{"compound": "MgZrCd", "space_group": "P4/nmm", "method": "PET-OMat-S (machine-learned potential)", "elastic stiffness coefficient c44 [GPa]": 49.11, "Poisson's ratio from the Hill-averaged bulk and shear moduli": 0.304, "longitudinal sound speed in the polycrystalline material [km s⁻¹]": 4.033, "polycrystalline transverse sound velocity [km s⁻¹]": 2.140, "θD from elastic constants [K]": 253.9}
{"compound": "hexagonal ZrTiAs2", "space_group": "P63mc, No. 186", "method": "SevenNet-l3i5 (machine-learned potential)", "elastic stiffness coefficient c44 [GPa]": 83.96, "Poisson's ratio from the Hill-averaged bulk and shear moduli": 0.309, "longitudinal sound speed in the polycrystalline material [km s⁻¹]": 5.256, "polycrystalline transverse sound velocity [km s⁻¹]": 2.766, "θD from elastic constants [K]": 343.8}
{"compound": "tetragonal Ag2HgSe4", "space_group": "I41/a, No. 88", "method": "optB88-vdW", "elastic stiffness coefficient c44 [GPa]": 3.67, "Poisson's ratio from the Hill-averaged bulk and shear moduli": 0.396}
{"compound": "tetragonal La2ScSnN", "space_group": "P4/mmm, No. 123", "method": "PBEsol", "elastic stiffness coefficient c44 [GPa]": 58.00, "direction-averaged Drude plasma frequency [eV]": 3.302, "Drude plasma frequency for light polarized in the basal plane [eV]": 3.113, "unscreened plasma frequency along c [eV]": 3.651, "direction-averaged ρλ [10⁻¹⁶ Ω m²]": 14.28, "basal-plane ρλ [10⁻¹⁶ Ω m²]": 15.22}
{"compound": "cubic PdTl2Cl6", "space_group": "Fm-3m, No. 225", "method": "HSE06", "elastic stiffness coefficient c44 [GPa]": 7.35, "Poisson's ratio from the Hill-averaged bulk and shear moduli": 0.295, "longitudinal sound speed in the polycrystalline material [km s⁻¹]": 2.166, "polycrystalline transverse sound velocity [km s⁻¹]": 1.168, "θD from elastic constants [K]": 128.3}
{"compound": "tetragonal Pb7SnTe8", "space_group": "P4/mmm, No. 123", "method": "PET-OMat-S (machine-learned potential)", "elastic stiffness coefficient c44 [GPa]": 9.64, "Poisson's ratio from the Hill-averaged bulk and shear moduli": 0.290, "longitudinal sound speed in the polycrystalline material [km s⁻¹]": 2.823, "polycrystalline transverse sound velocity [km s⁻¹]": 1.535, "θD from elastic constants [K]": 155.6}
{"compound": "tetragonal TaAuAl", "space_group": "I4mm, No. 107", "method": "PET-OMAD-S (machine-learned potential)", "elastic stiffness coefficient c44 [GPa]": 96.57, "Poisson's ratio from the Hill-averaged bulk and shear moduli": 0.346, "longitudinal sound speed in the polycrystalline material [km s⁻¹]": 4.199, "polycrystalline transverse sound velocity [km s⁻¹]": 2.039, "θD from elastic constants [K]": 269.4}
{"compound": "rhombohedral GdFClI", "space_group": "R3m, No. 160", "method": "HSE06+D3(BJ)", "elastic stiffness coefficient c44 [GPa]": 9.75, "max. atomic spin moment ms [Bohr magnetons]": 6.957, "Poisson's ratio from the Hill-averaged bulk and shear moduli": 0.281}